First-principles data

DFT-PBE predicts that cubic P2S3Y4 [P-43m] has a Γ-point frequency of the computational cell's topmost phonon branch of 362.6 cm⁻¹, a Poisson's ratio (Hill) of 0.403, an aggregate compressional wave velocity V_P of 4.351 km s⁻¹, a polycrystalline transverse sound velocity of 1.752 km s⁻¹ and a θ_D from the mean sound velocity of 191.2 K.